Calculated properties

Calculations on Nb4As3P (space group C2) with GGA-PBEsol yield a mean atomic volume of 16.7 Å^3/atom.
Calculations on AlGa2As3 (space group I-4m2) with PET-MAD-S 1.6 (machine-learned potential) yield a bulk modulus of 66 GPa.
With rev-vdW-DF2, we obtain for a 2D form of In2TeSe (space group Pmn21) (2-layer stack) a cleaving energy of 0.25 J/m^2.
Calculations on Cl replacing B (ClB) in ZrTaB2 (space group R-3m) (x_Cl = 12.5%) with optB88-vdW yield a D(E) averaged from about 0.4 eV below to about 0.4 eV above EF of 0.320 states/eV per atom.